DFT results

formula & system & theory & remark & result \\
\hline
gaseous CoCl2(OH) & name: dichloro(hydroxo)cobalt & ωB97M-V//ωB97X-D3(BJ) & not checked against measurements & IE_v 11.13 eV; vertical EA 3.60 eV; electron affinity (adiabatic) 3.97 eV \\
the aqueous cleavage of the Si-Ge bond of Si(GeH3)(OH)2-GeH3 (a cluster model of SiGe) by NH3 & 3 further explicit waters, etchant at 1 mol/L, associative path & PBE0-D3(BJ)/SMD//B3LYP-D4 & this method missed its lab check; ωB97M-V's barriers for Ge and SiGe are far above those from measured etch rates & overall free-energy barrier ΔG‡ (25 °C, largest climb from the reactants or any earlier minimum) 71.2 kJ mol⁻¹; log10 of the per-bond transition state theory rate in s⁻¹ at 25 °C in 1 M etchant 0.3 \\